compound, space group, case, method, remark, result
Cu2O, "Pn-3m, cubic", "(111)-oriented surface, 12.1 Å thick", DFT-PBEsol, doubtful: it includes the strain energy of another functional's geometry, E_surf 1.09 J m-2
NiAgCu2, "P4mm, tetragonal", "(110)-oriented surface, 5.7 Å thick", EAM (force field), -, E_surf 1.32 J m-2
RuNiGe2, "P21, monoclinic", "(001)-oriented surface, 9.5 Å thick", MACE-MPA-0 (machine-learned potential), -, E_surf 1.51 J m-2
Ti4CN3, "R-3m, rhombohedral", "(11-20)-oriented surface, 4.5 Å thick", DFT (LDA), -, electronic density of states near the Fermi level (within about 0.2 eV) 0.447 states/eV per atom